DFT results

CeH2P2O6, 2D sheet
functional: DFT (r2SCAN)
computed widest band gap in the vicinity of the Fermi level: 1.695 eV
computed energy gap between occupied and unoccupied states: 1.695 eV